## TaSbS5 (I4mm, tetragonal)
WC results
formation energy: -0.2 eV per atom

## AgLi4Br5 (I4/mmm, tetragonal)
PET-MAD-S 1.6 (machine-learned potential) results
formation energy: -1.6 eV per atom

## HgCuO2 (P3m1, trigonal)
RPBE results
formation energy: -0.2 eV per atom

## Sn4STe3 (Pm, monoclinic)
MACE-MPA-0 (machine-learned potential) results
formation energy: -0.3 eV per atom

## Ni5Pt4Fe2Mn (Pmmm, orthorhombic)
GGA-PBEsol results
formation energy: -0.2 eV per atom

## CoPtOSe (R3m, rhombohedral)
GGA-PBEsol results
formation energy: -0.3 eV per atom

## TaBiBa2O6 (Pmm2, orthorhombic)
SevenNet-0 (machine-learned potential) results
formation energy: -2.5 eV per atom

## Lu2FeAl3 (R-3m)
r2SCAN+rVV10 results
formation energy: -0.4 eV per atom

## SnHfS4, freestanding sheet
GGA-PBE results
formation energy: -0.9 eV per atom

## Ni3PdSi4 (Pm, monoclinic)
GGA-PBE results
formation energy: -0.5 eV per atom

## VHfCN (R3m, rhombohedral)
LAK results
remark: doubtful: it includes the strain energy of another functional's geometry
formation energy: -1.1 eV per atom

## HfWSi4 (Amm2)
vdW-DF-cx results
formation energy: -0.3 eV per atom

## TiHfPb2O6 (P4mm, tetragonal)
LAK results
formation energy: -2.8 eV per atom

## Zr3Hf3N4 (Cm, monoclinic)
GGA-PBE results
remark: doubtful: it includes the strain energy of another functional's geometry
formation energy: -1.5 eV per atom

## Al2ScLaO6 (I-42m, tetragonal)
TPSS results
remark: doubtful: it includes the strain energy of another functional's geometry
formation energy: -3.3 eV per atom

## CaOsO3 (I4/mcm)
GGA-PBE results
formation energy: -1.7 eV per atom

## NiRuGeSi (P4mm, tetragonal)
GGA-PBE results
formation energy: -0.3 eV per atom

## tungsten triselenide (P4/nmm, tetragonal)
GGA-PBEsol results
remark: doubtful: it includes the strain energy of another functional's geometry
formation energy: 0.3 eV per atom

## Ga4SeS3 (P3m1)
PBE+D3(BJ) results
formation energy: -0.7 eV per atom

## Ge5Si7 (Cm, monoclinic)
MACE-MPA-0 (machine-learned potential) results
formation energy: 0.0 eV per atom

## CdSiCS (P3m1, trigonal)
MACE-MPA-0 (machine-learned potential) results
formation energy: 0.1 eV per atom

## VTaP2 (Pmm2, orthorhombic)
GGA-PBEsol results
formation energy: -0.9 eV per atom

## SnCS4 (C2/m, monoclinic)
GGA-PBEsol results
formation energy: 0.1 eV per atom

## CoGeTe2 (C2/m, monoclinic)
DFT-LDA results
formation energy: 0.0 eV per atom